Calculations on the (112̄0) surface plane of rhombohedral Al₄C₃ (6.6 Å thick film) with LDA yield a mean NN distance of 1.937 Å, an extent of the slab's atomic coordinates along the surface normal of 5.112 Å and a minimum interatomic distance of 1.908 Å.